First-principles data

| Crystal | Case | Functional | Remark | E_stored (relaxed defect configuration) [eV] |
|---|---|---|---|---|
| tungsten disulfide | W PKA, 2H polytype, bonded to 6 S, 150-atom cell at 0 K, at r2SCAN+rVV10's lattice, kicked along [-0.32 1 -0.68 -0.47], 16° from pointing at a bonded neighbour, on a line that passes 0.7 Å from the S atom 2.3 Å ahead, one trajectory after a recoil of 18.8 eV | RPBE on r2SCAN geometries | not checked against measurements | 9.41 |